Q: What does r2SCAN+rVV10 give for Pt<sub>3</sub>GeSe<sub>5</sub> [Pm]?
A: The enthalpy of formation is -0.48 eV atom⁻¹.

Q: What does DFT (r2SCAN) give for Cu<sub>3</sub>MoO<sub>6</sub> [P-1]?
A: The enthalpy of formation is -1.26 eV atom⁻¹.

Q: What does r2SCAN+rVV10 give for FeNi<sub>2</sub>Bi [Pmma]?
A: The enthalpy of formation is -0.04 eV atom⁻¹.

Task: estimate the r2SCAN+U result for MnFe<sub>4</sub>In<sub>5</sub>O<sub>15</sub> [Cmcm].
Answer: enthalpy of formation -1.85 eV atom⁻¹

Task: estimate the DFT (r2SCAN) result for BaSr5As3 [C2/c].
Answer: enthalpy of formation -1.11 eV atom⁻¹

Q: What does r2SCAN+U give for SrMnSiO<sub>5</sub> [Cmce]?
A: The enthalpy of formation is -2.77 eV atom⁻¹.

Task: estimate the DFT (r2SCAN) result for Co6Ir [Fm-3m].
Answer: enthalpy of formation 0.24 eV atom⁻¹

Q: What does r2SCAN+rVV10 give for Zr<sub>2</sub>WSe<sub>7</sub> [P2<sub>1</sub>/m]?
A: The enthalpy of formation is -1.07 eV atom⁻¹.

Q: What does r2SCAN+rVV10 give for Al<sub>2</sub>Nb<sub>8</sub>V<sub>5</sub>Te<sub>24</sub> [R-3m]?
A: The enthalpy of formation is -0.53 eV atom⁻¹.

Q: What does r2SCAN+rVV10 give for Co<sub>2</sub>Zn<sub>3</sub> [I4/mmm]?
A: The enthalpy of formation is 0.01 eV atom⁻¹.

Task: estimate the DFT (r2SCAN) result for TiRu<sub>3</sub>B<sub>2</sub> [Pm].
Answer: enthalpy of formation -0.56 eV atom⁻¹

Task: estimate the DFT (r2SCAN) result for GeW<sub>2</sub>O<sub>7</sub> [P-1].
Answer: enthalpy of formation -2.07 eV atom⁻¹

Task: estimate the r2SCAN+rVV10 result for Na<sub>2</sub>RhSiSe<sub>5</sub> [P-1] (no spin).
Answer: enthalpy of formation -0.65 eV atom⁻¹

Q: What does r2SCAN+U give for Fe<sub>7</sub>RuO<sub>12</sub> [R3]?
A: The enthalpy of formation is -1.59 eV atom⁻¹.

Task: estimate the DFT (r2SCAN) result for GeNbO4 [Pna21] (no spin).
Answer: enthalpy of formation -2.30 eV atom⁻¹

Task: estimate the HSE06+D3 result for SiO2(NO2)(NO3) [R-3m].
Answer: enthalpy of formation -0.93 eV atom⁻¹

Q: What does DFT (r2SCAN) give for MnFeAl [P4/mmm]?
A: The enthalpy of formation is -0.14 eV atom⁻¹.

Task: estimate the r2SCAN+rVV10 result for V<sub>2</sub>MoS<sub>6</sub> [P6<sub>3</sub>/mmc].
Answer: enthalpy of formation -1.03 eV atom⁻¹

Task: estimate the DFT (r2SCAN) result for Cu5RuO4 [P2/m].
Answer: enthalpy of formation -0.53 eV atom⁻¹

Q: What does DFT (r2SCAN) give for MoRe<sub>4</sub>C<sub>3</sub> [P-6m2]?
A: The enthalpy of formation is -0.10 eV atom⁻¹.

Q: What does r2SCAN+rVV10 give for ZnGa<sub>2</sub>HfS<sub>6</sub> [P1]?
A: The enthalpy of formation is -1.14 eV atom⁻¹.

Task: estimate the DFT (r2SCAN) result for Sr3Tm2Si5 [P21/m].
Answer: enthalpy of formation -0.63 eV atom⁻¹

Task: estimate the DFT (r2SCAN) result for LiVMo<sub>2</sub>N<sub>4</sub> [Pnnm].
Answer: enthalpy of formation -0.95 eV atom⁻¹

Q: What does DFT (r2SCAN) give for Ba2Sm2Mn4O11 [Ibam]?
A: The enthalpy of formation is -2.82 eV atom⁻¹.

Q: What does r2SCAN+U give for BaCoPtO<sub>4</sub> [Pmc2<sub>1</sub>]?
A: The enthalpy of formation is -1.55 eV atom⁻¹.

Q: What does DFT (r2SCAN) give for Sr<sub>4</sub>CaSi<sub>2</sub> [C2/m]?
A: The enthalpy of formation is -0.41 eV atom⁻¹.

Q: What does r2SCAN+U give for Cu<sub>2</sub>ZnMnIn<sub>2</sub>O<sub>6</sub> [Pm]?
A: The enthalpy of formation is -1.56 eV atom⁻¹.

Task: estimate the DFT (r2SCAN) result for Y<sub>3</sub>O<sub>5</sub> [C2].
Answer: enthalpy of formation -3.54 eV atom⁻¹

Q: What does r2SCAN+rVV10 give for Ta<sub>2</sub>SiO<sub>7</sub> [C2]?
A: The enthalpy of formation is -3.07 eV atom⁻¹.

Task: estimate the DFT (r2SCAN) result for CoTcO<sub>3</sub> [R3c].
Answer: enthalpy of formation -1.46 eV atom⁻¹

Task: estimate the r2SCAN+rVV10 result for LuBiSnO6 [P2/c].
Answer: enthalpy of formation -2.16 eV atom⁻¹

Q: What does DFT (r2SCAN) give for Ba2LaAg2 [P4/mmm]?
A: The enthalpy of formation is -0.10 eV atom⁻¹.